Computed values

Task: estimate the transition-state theory on optB88-vdW//r2SCAN+rVV10 (no better than guessing on published processes) result for the initial uptake of RuO4 after the inhibitor pivalic acid (100 Pa; a full layer wherever it stays) on bare Cu(111) versus methylated amorphous SiO2 (a model of SiOCH), with 2.8 Si-CH3 and 1.4 OH per nm² (precursor at 10 Pa) (remark: r2SCAN+rVV10 missed its lab check on sticking probabilities; first steps on ideal surfaces, not a film's selectivity; one patch of a glass that a learned potential made; the slab may have a lower form; this approach missed its lab check on selectivity; uptake on Cu(111) is rough; uptake on SiOCH may be too low).
Answer: log10 of the uptake rate on Cu(111) over that on SiOCH (150 °C) 10.5, log10 of the uptake rate on Cu(111) over that on SiOCH (250 °C) 9.3 and log10 of the uptake rate on Cu(111) over that on SiOCH (350 °C) 8.8